PBEsol run on BaZrAs2O8 [P-3], Bi substituting for As, 1 in 6 finished: ΔE_sub = 3.49 eV
HSE06 run on La5AgSn2 [I4/mmm], Li substituting for Ag, 1 in 4 finished: ΔE_sub = -0.07 eV
HSE06 run on NbIr [P4/mmm], Li substituting for Ir, 1 in 16 (remark: doubtful: it includes the strain energy of another functional's geometry) finished: ΔE_sub = 1.67 eV
LDA run on rhombohedral Mg2AuZn3 [R-3m], copper atom occupying a magnesium lattice site (Cu_Mg), sublattice concentration 1/8 (remark: doubtful: it includes the strain energy of another functional's geometry) finished: ΔE_sub = 0.87 eV
r2SCAN+rVV10 run on B3 lithium chloride, zinc atom occupying a lithium lattice site (Zn_Li), sublattice concentration 1/27 finished: ΔE_sub = 4.09 eV
GAM run on cubic MgScPtCu [F-43m], palladium atom occupying a platinum lattice site (Pd_Pt), sublattice concentration 1/8 finished: ΔE_sub = 0.44 eV
SG4 run on W3B2 [P4/mbm], Ga substituting for B, 1 in 12 finished: ΔE_sub = 2.48 eV
r²SCAN run on Ga2AlPSb2 [Cm], Ge substituting for Sb, 1 in 10 (remark: doubtful) finished: ΔE_sub = 0.68 eV
PET-OMat-S (machine-learned potential) run on K2NiF4-type dicalcium silicate, gold atom occupying a silicon lattice site (Au_Si), sublattice concentration 1/5 finished: ΔE_sub = 10.29 eV
MACE-MPA-0 (machine-learned potential) run on orthorhombic Ga6N3P2As [C222], sulfur atom occupying a phosphorus lattice site (S_P), sublattice concentration 1/4 finished: ΔE_sub = -0.48 eV
PBEsol+D3 run on monoclinic Ga2TeS [Cm], mercury atom occupying a gallium lattice site (Hg_Ga) (site 1 of 6), sublattice concentration 1/18 (remark: doubtful: it includes the strain energy of another functional's geometry) finished: ΔE_sub = 1.29 eV
LDA run on AlB2PAs2 [Imm2], S substituting for As, 1 in 18 (remark: doubtful: it includes the strain energy of another functional's geometry) finished: ΔE_sub = 0.61 eV
LDA run on orthorhombic ZrNbO4F [P222_1], sulfur atom occupying an oxygen lattice site (S_O) (next to 1 Nb), sublattice concentration 1/16 (remark: doubtful: it includes the strain energy of another functional's geometry) finished: ΔE_sub = 3.68 eV
r2SCAN+SOC run on orthorhombic Y5InGa2 [Fmmm], thallium atom occupying an indium lattice site (Tl_In), sublattice concentration 1/4 finished: ΔE_sub = 0.07 eV
MS-B86bl run on rhombohedral bismuth telluride, sulfur atom occupying a tellurium lattice site (S_Te) (3-fold site), sublattice concentration 1/21 (remark: doubtful: it includes the strain energy of another functional's geometry) finished: ΔE_sub = 0.12 eV
HSE06 run on tetragonal Hf2Ge [I4/mcm], chromium atom occupying a germanium lattice site (Cr_Ge), sublattice concentration 1/8 (remark: doubtful: it includes the strain energy of another functional's geometry) finished: ΔE_sub = 3.38 eV
r²SCAN run on tetragonal W2Rh9Ga [P4/mmm], tantalum atom occupying a tungsten lattice site (Ta_W), sublattice concentration 1/8 finished: ΔE_sub = -1.38 eV
r²SCAN run on cubic iron monosilicide [Pm-3m], tin atom occupying a silicon lattice site (Sn_Si), sublattice concentration 1/16 finished: ΔE_sub = 3.32 eV
PET-OMat-S (machine-learned potential) run on zircon-type ZrSiO4, antimony atom occupying a silicon lattice site (Sb_Si), sublattice concentration 1/6 finished: ΔE_sub = 7.20 eV
PET-OMat-S (machine-learned potential) run on In3S4 [P-1], P substituting for S (5-fold site), 1 in 20 finished: ΔE_sub = 0.74 eV
LDA run on Zr5P2S4 [R-3m], As substituting for P, 1 in 6 (remark: doubtful: it includes the strain energy of another functional's geometry) finished: ΔE_sub = 0.84 eV
r2SCAN+rVV10+SOC run on rhombohedral TaMo6 [R-3], zirconium atom occupying a tantalum lattice site (Zr_Ta), sublattice concentration 1/5 (remark: doubtful: it includes the strain energy of another functional's geometry) finished: ΔE_sub = 0.59 eV
r2SCAN+SOC run on monoclinic MgCdIn4O8 [C2/m], germanium atom occupying an indium lattice site (Ge_In) (6-fold site), sublattice concentration 1/8 (remark: doubtful: it includes the strain energy of another functional's geometry) finished: ΔE_sub = 0.93 eV
PBEsol run on tetragonal Mg4RhAg [P4/mmm], zinc atom occupying a silver lattice site (Zn_Ag), sublattice concentration 1/4 (remark: doubtful) finished: ΔE_sub = 0.43 eV